{"formula": "Mn3Hf/a-SiO2", "xc": "r2SCAN", "remark": "a learned potential made the glass", "effective work function [eV]": 3.940, "work function of the parted electrode [eV]": 3.589, "unrelaxed work of separation [J/m²]": 2.483}
{"formula": "C2/m Ga2O3(100) on Pm-3m CsPbBr3(100)", "xc": "r2SCAN+rVV10 with HSE06 band edges", "valence offset (film less substrate) [eV]": -2.91}
{"formula": "I4/mmm Pt2Si(112) on F-43m ScAuSn(110)", "xc": "r2SCAN+rVV10 with HSE06 band edges", "remark": "this method failed a lab check: a barrier's change between two metals on one substrate", "electron barrier [eV]": 0.21, "hole barrier [eV]": -0.06}
{"formula": "F-43m aluminum arsenide (110)/Fd-3m silicon(110) junction", "xc": "r2SCAN+rVV10 with dielectric-dependent hybrid r2SCAN band edges", "remark": "this method missed its lab check", "conduction offset (film less substrate) [eV]": 0.42}